compound, space group, system, method, remark, result
a-Ga₂O₃, -, "Ga atom (bonded to 5 O; 3.56 Å from the defect) at interstitial H (charge +1; as a hydroxyl; nearest metals Ga at 2.3 Å, Ga at 2.6 Å, Ga at 2.7 Å, Ga at 2.7 Å and Ga at 2.9 Å)", r2SCAN, such values missed their lab check; a learned potential made the glass, nuclear quadrupole coupling constant C_Q of ⁷¹Ga 12.5 MHz; quadrupolar asymmetry 0.66
amorphous gallium-zinc oxide (2:1 Ga:Zn), -, "O atom (neighbours Ga at 1.80 Å (which has 4 O), Ga at 1.83 Å (4 O)), pristine, quenched model 6, 1 eV broadening, energies calibrated against the measured ZnO peak", r2SCAN with a full core hole, not checked against measurements; a learned potential made the glass, cross section at the 1st of 2 maxima in the O K-edge NEXAFS spectrum 1.19 Mb; absolute height of the 2nd of 2 peaks in the oxygen K-edge absorption spectrum 0.90 Mb
hydroxylated α-Al₂O₃ (0001) with a bridging OH density of 15.3 nm⁻², -, "reaction O-H* + O-La(OH)2* → (O)2La(OH)* + H2O (condensation; following O-H* + LaCp3 → O-La(C5H5)2* + CpH and then O-La(C5H5)2* + H2O → O-La(C5H5)(OH)* + CpH and then O-La(C5H5)(OH)* + H2O → O-La(OH)2* + CpH; the grafted La is bonded to one O and two OH of the surface), lateral cell size 1.37 nm²", r2SCAN+rVV10, -, saddle-point distance R(H···O) of the bond formed in the reaction 1.12 Å; saddle-point distance R(La···O) of the bond formed in the reaction 2.48 Å; saddle-point distance R(O···H) of the bond broken in the reaction 1.35 Å; saddle-point distance R(La···O) of the bond broken in the reaction 2.53 Å; lower bound on the magnitude of the TS imaginary frequency 251 1/cm
"β-Mo₂N, clean (001) surface", -, "ordered monolayer of the phosphonic acid C8H19O3P (R-PO(OH)2 → RPO3H* + ½ H2, R = octyl), grafting density 3.69 molecules/nm², 2 per simulation cell", rev-vdW-DF2, "this kind of calculation missed its lab check; r2SCAN+rVV10's magnetism here may be an artefact; protons moved, so the layer isn't quite the equation's product", "d_SAM (top uncoated-surface atom to top adsorbate atom, excl. H) 10.0 Å"
"substrate-free ZrO₂ film 6 cation layers thick, cut parallel to the (101) plane of the tetragonal P42/nmc crystal", -, "indexed on a 3.6 × 3.6 × 5.2 Å cell, with 2 H2O taken up on each face, doped with 1 Al for Zr and 1 interstitial H per 45 Å² cell, dopants in the second cation layer", PBEsol on r2SCAN+rVV10 geometries, not checked against measurements; sensitive to the arrangement of H, "Δ(E_vac,near − E_vac,far) on doping (faces near to and far from the dopants) -0.10 eV"
a shorted capacitor of wurtzite AlN (0001) between Pt(111) electrodes, -, "8 cation planes thick, fcc Pt strained to fit the film, abrupt single-domain model, with 1 N added for each outermost cation at its top interface, polarized toward the top interface", PBEsol on r2SCAN+rVV10 geometries, not checked against measurements; an electrode reconstructed, "through-thickness electric field in the film (positive along P, negative against it) -6.1 MV/cm"
Ge-I, -, "Fᵢ–Oᵢ, at the measured lattice, charge +1, Cs symmetry, atom: the defect's O, with 2 Ge as neighbours", r2SCAN, -, Ge–O–Ge valence angle 115 degrees
cubic BAs, F-43m, "As on B's site next to Be on B's site, charge +1, atom: B with 4 As at 2.05 to 2.07 Å, 3.5 Å from the defect", r2SCAN ΔSCF, "such values missed their lab check, which had only other elements; one k-point can split like atoms by about 0.3 eV", B 1s XPS chemical shift relative to the defect-free host 0.57 eV; initial-state B 1s binding-energy shift with respect to the pristine crystal 0.59 eV; final-state contribution to the B 1s core-level shift relative to the perfect crystal -0.02 eV
α-cristobalite SiO₂(101) with a single-silanol surface concentration of 4.9 × 10¹⁴ cm⁻², -, "reaction O-H* + Si(NMe2)4 → O-Si(NMe2)3* + HNMe2 (first ligand exchange), lateral cell size 1.63 nm²", HSE06-D3(BJ)//r2SCAN+rVV10 with a ωB97M-V cluster correction, r2SCAN+rVV10 missed its lab check on barriers, "E(TS) − E(adsorbed reactants) 0.84 eV; TS energy relative to isolated reactants -0.18 eV; E_a,rev (from adsorbed products) 1.51 eV; overall ΔE‡ including the desorption step (greatest rise from any state to any that follows it) 0.84 eV"
Si at the Σ17 (530)/[001] STGB of body-centered cubic W, -, "preferred interstitial site, areal solute density 1/0.88 nm⁻²", r2SCAN, this method missed its lab check, "ΔE_seg (bulk W substitutional reference, negative = exothermic segregation) -1.32 eV"
amorphous phase of In-Ga-Zn-O with 3:2:1 cation stoichiometry, -, "O atom (neighbours Ga at 1.88 Å (which has 4 O), In at 2.13 Å (6 O), In at 2.26 Å (6 O)), pristine, quenched model 5, 1 eV broadening, energies calibrated against the measured ZnO peak", LAK with a full core hole on r2SCAN geometries, not checked against measurements; a learned potential made the glass, O K-edge XANES peak cross-section (only peak) 1.22 Mb
"a-InGaZnO₄ (low density, 5.24 g/cc)", -, "O atom (neighbours Zn at 1.81 Å (which has 3 O), Ga at 1.84 Å (4 O), In at 2.07 Å (4 O); 2.31 Å from the defect) at an O vacancy (charge +2; the missing O was bonded to 2 In and 2 Zn; nearest metals In at 2.4 Å, Zn at 2.4 Å, Zn at 2.5 Å, In at 2.7 Å and Ga at 3.4 Å), 1 eV broadening, energies calibrated against the measured ZnO peak", LAK with a full core hole on r2SCAN geometries, such values missed their lab check; a learned potential made the glass, O K-edge absorption onset at a cross section of 0.25 Mb 532.33 eV; centroid energy of the O K-edge absorption spectrum between 528 and 548 eV 538.60 eV; position of the 1st of 3 absorption peaks at the O K edge 533.6 eV; absorption peak position E_peak at the O K edge (peak 2 of 3) 535.6 eV; O K-edge XANES peak position (peak 3 of 3) 546.8 eV